LAK on r2SCAN geometries predicts that an O atom (bonded to 4 Zn; 3.05 Å from the defect) at interstitial H (charge -1; as a hydroxyl; nearest metals Zn at 2.5 Å, Zn at 2.6 Å, Zn at 2.6 Å, Zn at 2.7 Å and In at 2.7 Å) in amorphous In-Zn mixed oxide with a molar In-to-Zn ratio of 1:5 (remark: such values missed their lab check; a learned potential made the glass; it may ionize in a larger cell; metals trap two of the electrons, and in HSE06 such forms are almost never as stable as charge +1; includes a lasting rearrangement of the glass) has a NQCC C_Q for ¹⁷O of 1.36 MHz.

r2SCAN+rVV10 predicts that a bilayer of GaSe-type In2SeTe (Se-In-In-Te from the bottom) in AbbA CaaC stacking (sites lettered from the bottom, anions in capitals) (remark: not checked against measurements) has an energy referenced to the AbbA BccB configuration of 3.21 meV per unit cell, an out-of-plane potential difference (top minus bottom, in vacuum) of 513.5 mV and an areal density of electrons transferred from the bottom to the top layer of 1.65 ×10¹² cm⁻².